* Ag/InP(110) (single adatom, bare surface): r2SCAN+rVV10 closest P separation at the diffusion saddle point (lowest-barrier hop) 2.52 Å, saddle-point height over the outermost atom of the clean surface, lowest-energy hopping path 0.49 Å, QTAIM (Bader) charge at the saddle point of the lowest-barrier hop 0.01 e, magnitude of the adatom's Hirshfeld spin moment at the transition state of the lowest-barrier hop 0.27 μB